Calculations on the aqueous oxidation of the Si-Ge bond of SiH(OH)2-GeH3 (a cluster model of SiGe) by H2O2 (3 further explicit waters, etchant at 1 mol/L, an alternative to the lowest path found, multistep oxidation) with ωB97M-V/C-PCM//B3LYP-D4 (remark: this method missed its lab check; ωB97M-V's barriers for Ge and SiGe are far above those from measured etch rates) yield a Gibbs energy barrier at 25 °C (largest rise from the reactants or any minimum reached first) of 121.1 kJ/mol.
With PBE0-D3(BJ)/SMD//B3LYP-D4, we obtain for the aqueous cleavage of the Si-C bond of Si(OH)F2-CH2SiH3 (a cluster model of SiC or SiCO) by HF2⁻ (3 further explicit waters, etchant at 1 mol/L, associative path) (remark: this method missed its lab check; B3LYP-D4 and ωB97M-V disagree, so the saddle may be misplaced) a Gibbs energy barrier at 25 °C (largest rise from the reactants or any minimum reached first) of 113.2 kJ/mol and a log10 of the Eyring rate per bond in s⁻¹ (25 °C, 1 mol/L of etchant) of -7.0.